| Formula | Space group | Case | Functional | Compression modulus [GPa] | measured |
|---|---|---|---|---|---|
| zinc-blende AlN | - | - | PET-MAD-S 1.6 (machine-learned potential) | 192 | AlN (wurtzite, P63mc): bulk modulus = 202 GPa |
| Ag2AlGaO4 | P-3m1 | 3 + 3 superlattice | PBEsol | 163 | - |